| Formula | Symmetry | Case | Method | Calculated band gap [eV] | expt. |
|---|---|---|---|---|---|
| HfTiSi₂O₈ | I-4m2 | - | HSE06 | 4.3 | - |
| ordered BeSe₀.₅Te₀.₅ | I-42d | +2.25% biaxial strain in (100), no Poisson relaxation | r²SCAN | 2.6 | - |
| NaGeAs | P6₃mc | in the unit cell of NaGeP | B3PW91 | 1.5 | - |
| tantalum niobium tungsten carbide Ta₃NbW₂C₃ | P3m1 | - | HSE06 | 0.0 | - |
| Rb₂HfIBr₅ | I4mm | +1.5% shear deformation between [110] and [001] | r²SCAN | 3.1 | - |
| wurtzite CdS | P63mc | +0.5% biaxial strain in the (11-20) plane | PBEsol | 1.0 | unstrained CdS (greenockite, P63mc): band gap = 2.4 eV |
| LiLa₂CuO₂S₂ | P-4m2 | - | HSE06 | 3.3 | - |
| indium gallium aluminum arsenide InGa₂AlAs₄ | P3m1 | - | LDA | 0.2 | - |
| AgHg₂ScSe₃S | Cm | - | HSE06 | 1.5 | - |
| Hf2Te | I4/mmm | on the lattice of Ti2Te | HSE06 | 0.0 | - |
| NiSbTe | P3m1 | - | HSE06 | 0.0 | - |
| Cr2Ga | I4/mmm | - | r²SCAN | 0.0 | - |
| intermetallic Zr₃CuZn₂ | P4mm | - | HSE06 | 0.0 | - |
| Al4PAs2Sb | P-42m | - | HSE06 | 1.3 | - |
| rubidium lithium cadmium oxide RbLiCdO₂ | C2/m | biaxial ε∥ = +1%, (001) plane | r²SCAN-L | 1.5 | - |
| copper cadmium gallium sulfide CuCdGaS₃ | Cm | in the unit cell of CuCdAlS₃ | r²SCAN0 | 2.4 | - |
| magnesium aluminum telluride MgAl₂Te₄ | I422 | - | r²SCAN | 0.2 | - |
| ordered Sc₀.₅In₀.₅N | R-3m | biaxial ε∥ = +2.4%, (0001) plane | DD-RSH-CAM | 2.8 | - |
| strontium tin telluride Sr₄SnTe₅ | I4/mmm | - | HSE06 | 1.2 | - |
| In₂Sb₂Te₃SSe₂ | Pm | - | PBEsol+D3(BJ) | 0.0 | - |
| ordered Ge₀.₃₇₅Sn₀.₆₂₅ | P-43m | - | MS2 | 0.0 | - |
| K₂TiTeO₆ | Fm-3m | in the unit cell of K₂HfTeO₆ | RS-DDH | 2.6 | - |
| WV3N4 | Pmm2 | on the lattice of WMo3N4 | PBEsol+DMFT | 0.0 | - |
| WMo₂Se₂Te₄ | P-6m2 | - | HISS | 0.9 | - |
| intermetallic SrMgAl₄ | P6/mmm | +1% axial strain in the [11-20] direction | mBEEF | 0.0 | - |
| barium magnesium hydride Ba₂MgH₆ | P-3m1 | - | DSH | 4.6 | - |
| strontium iridium aluminum silicide Sr₂Ir₂AlSi | P4mm | -4.5% biaxial strain in (001), no Poisson relaxation | LDA | 0.0 | - |
| ScBr₂Cl | P1 | - | HSE06+D3(BJ) | 4.3 | - |
| ZnCdSn2P2As2 | C2 | +1% uniaxial strain along [001] | HSE06 | 0.9 | - |
| yttrium nickel germanide YNiGe₂ | R-3m | - | HSE06 | 0.0 | - |
| intermetallic HfIn₂Sn | I-4m2 | - | HISS | 0.0 | - |
| Ga₄AlN₂As₃ | R3m | biaxial ε∥ = +0.5%, (0001) plane | r²SCAN | 0.0 | - |